r2SCAN-L run on Cu2Sb-type manganese aluminum germanide [P4/nmm, no. 129] finished: density of states within about 0.4 eV of the Fermi level = 0.423 states/eV per atom, spin polarisation near the Fermi level = -20.86 %, largest spin moment on one atom = 1.924 μB; vs measured: ordered moment 1.7 μB (Cu2Sb type, for Mn, M(I) site)
r2SCAN+SOC run on MoSi2-type Ti2Pd, Ge-on-Ti substitution (Ge_Ti), 1 out of 18 finished: density of states within about 0.4 eV of the Fermi level = 0.736 states/eV per atom
HSE run on zirconium monogermanide [Cmcm, no. 63], neutral vacant Zr site (Va_Zr), 24-atom simulation cell finished: density of states within about 0.4 eV of the Fermi level = 0.324 states/eV per atom
BEEF-vdW run on NbMoSeTe3 [P3m1], neutral F interstitial, 24-atom cell finished: density of states within about 0.4 eV of the Fermi level = 0.541 states/eV per atom, net spin moment of the cell = 0.001 μB, largest spin moment on one atom = 0.000 μB
GGA-PBEsol run on Ti4Nb3 [P2_1/m, no. 11], neutral vacant Ti site (Va_Ti) (site 2 of 4), 28-atom simulation cell finished: density of states within about 0.4 eV of the Fermi level = 1.435 states/eV per atom
r2SCAN+SOC run on Ca2Pt3PdSi4 [C222, no. 21] finished: density of states within about 0.4 eV of the Fermi level = 0.422 states/eV per atom
r2SCAN+SOC run on V5Mo4 [I4/mmm, no. 139], neutral Mo-on-vanadium antisite (Mo_V) (next to 4 Mo and 4 V), 27-atom simulation cell finished: density of states within about 0.4 eV of the Fermi level = 0.857 states/eV per atom
GGA-PBEsol run on A15 V3Pt, Bi-on-vanadium substitution (Bi_V), 1 out of 24 finished: density of states within about 0.4 eV of the Fermi level = 1.157 states/eV per atom
GGA-PBEsol run on BaNb7O9 [P4/mmm, no. 123], C-on-O substitution (C_O) (site 3 of 4), dopant: C, 11.1% finished: density of states within about 0.4 eV of the Fermi level = 0.323 states/eV per atom
r²SCAN run on Hf2Zr2C3O [R-3m, no. 166] finished: density of states within about 0.4 eV of the Fermi level = 0.280 states/eV per atom
r2SCAN+rVV10 run on NbNi2Te2Se [P-1, no. 2] finished: density of states within about 0.4 eV of the Fermi level = 0.556 states/eV per atom
HSE12s run on HfCrCo [Amm2, no. 38] (remark: doubtful: it relaxed to a cell whose proportions differ from the given one's by over 8%) finished: density of states within about 0.4 eV of the Fermi level = 0.561 states/eV per atom
HSE run on Zr2VSe6, neutral Zr-on-vanadium antisite (Zr_V) in a sheet, 36-atom simulation cell finished: density of states within about 0.4 eV of the Fermi level = 0.080 states/eV per atom, spin polarisation near the Fermi level = 80.70 %, net spin moment of the cell = 3 μB, largest spin moment on one atom = 1.164 μB
MS-PBEl run on Y2Ni4GeAs3 [P-4m2] finished: density of states within about 0.4 eV of the Fermi level = 0.461 states/eV per atom
HSE run on TaNbMo2C2 [P3m1, no. 156], neutral vacant C site (Va_C) (next to 3 Mo and 3 Nb), 24-atom simulation cell finished: density of states within about 0.4 eV of the Fermi level = 0.401 states/eV per atom
GGA-PBEsol run on Y3Rh2AuZn3 [P31m, no. 157] finished: density of states within about 0.4 eV of the Fermi level = 0.570 states/eV per atom
GGA-PBEsol run on Fe2CoNi5 [Pbam], neutral Ni vacancy (site 2 of 3), 32-atom cell finished: density of states within about 0.4 eV of the Fermi level = 0.839 states/eV per atom, spin polarisation near the Fermi level = -49.29 %, net spin moment of the cell = 40.35 μB, largest spin moment on one atom = 2.866 μB
r2SCAN+rVV10 run on Ti4C3As [P6_3/mmc, no. 194], B-on-C substitution (B_C) (site 1 of 2), dopant: B, 16.7% finished: density of states within about 0.4 eV of the Fermi level = 0.348 states/eV per atom
SG4 run on alpha-tin [Fd-3m, no. 227], substitutional Be dopant (Be_Sn), 1 out of 32 finished: density of states within about 0.4 eV of the Fermi level = 0.285 states/eV per atom
r²SCAN run on MoW2Ge3Si3 [Amm2, no. 38] finished: density of states within about 0.4 eV of the Fermi level = 0.149 states/eV per atom, energy of mixing from WGeSi and MoGeSi in the Fmm2 structure = -1.595 meV/atom
HSE03 run on Rh5Ge7 [I4mm, no. 107], neutral vacant Rh site (Va_Rh) (5-fold site), 36-atom simulation cell (remark: doubtful: the average over energy may be far from the value at the Fermi level itself, and can even change the other way) finished: density of states within about 0.4 eV of the Fermi level = 0.369 states/eV per atom
GGA-PBEsol run on GdLa3O [Cmmm, no. 65], Y-on-Gd substitution (Y_Gd), 1 out of 6 finished: density of states within about 0.4 eV of the Fermi level = 1.185 states/eV per atom, spin polarisation near the Fermi level = -3.49 %, net spin moment of the cell = 7.273 μB, largest spin moment on one atom = 7.402 μB
HSE run on La3TiAlS7 [P6_3, no. 173], Br-on-S substitution (Br_S) (site 3 of 3), 1 out of 14 (remark: doubtful: the cells may be in different spin or electronic states, so their differences needn't come from the stated change) finished: density of states within about 0.4 eV of the Fermi level = 0.024 states/eV per atom
HSE run on CrMoPt6 [P-6m2, no. 187] finished: density of states within about 0.4 eV of the Fermi level = 0.682 states/eV per atom, spin polarisation near the Fermi level = 14.64 %, largest spin moment on one atom = 3.529 μB
HSE12s run on Ti2InN [P63/mmc], Hf substituting for In, 12.5% Hf finished: density of states within about 0.4 eV of the Fermi level = 0.451 states/eV per atom
TASK run on HfTa3N6 [P2_1/m, no. 11], S-on-N substitution (S_N) (site 6 of 6), 1 out of 24 finished: density of states within about 0.4 eV of the Fermi level = 0.210 states/eV per atom
r²SCAN run on Sn3CuAg2 [R-3c, no. 167] finished: density of states within about 0.4 eV of the Fermi level = 0.354 states/eV per atom, energy of mixing from SnCu and SnAg in the P63/mmc structure = 30.13 meV/atom
HSE03 run on TaRhCu4 [F-43m, no. 216], Pd-on-Cu substitution (Pd_Cu), dopant: Pd, 25% finished: density of states within about 0.4 eV of the Fermi level = 0.460 states/eV per atom
r²SCAN run on Ta2CrC3 [P-3m1, no. 164], Hf-on-Cr substitution (Hf_Cr), 1 out of 8 (remark: doubtful: two programs disagree under PBEsol) finished: density of states within about 0.4 eV of the Fermi level = 0.263 states/eV per atom, net spin moment of the cell = 16.97 μB
r²SCAN run on Y5AgZn2 [Fmmm, no. 69], La-on-Y substitution (La_Y) (15-fold site), 1 out of 20 finished: density of states within about 0.4 eV of the Fermi level = 1.061 states/eV per atom
rVV10 run on HfZrTaSe6 [Cm, no. 8] finished: density of states within about 0.4 eV of the Fermi level = 0.375 states/eV per atom
optB88-vdW run on CaPd4Ga6 [P-6m2, no. 187] finished: density of states within about 0.4 eV of the Fermi level = 0.345 states/eV per atom